## monoclinic HfO₂, Lu(Hf)-Nb(Hf) pair, charge -1, spin 1/2, about C1 symmetry, nucleus: Hf with 7 O at 2.04 to 2.24 Å, 3.41 Å from the atom with the most spin
DD-PBE0 on HSE06 geometries results
remark: hardly checked against measurements for such a metal; the isotropic part lacks core polarization
isotropic component of the ¹⁷⁷Hf hyperfine tensor: 18.6 MHz
dipolar ¹⁷⁷Hf hyperfine coupling constant T (A∥ = a_iso + 2T): 0.40 MHz